{"formula": "clean 2×1 Si(001) with all top-layer sites occupied by arsenic", "case": "neutral N atom on Si's site, surface supercell of 2.36 nm²", "xc": "RPBE//r2SCAN+rVV10", "remark": "r2SCAN+rVV10 missed its lab check; includes a rearrangement of the surface; the dopant has lost some of that site's bonds", "segregation energy from the ninth atomic layer to the third atomic layer (between the dimer rows) (negative if favourable) [eV]": 0.22}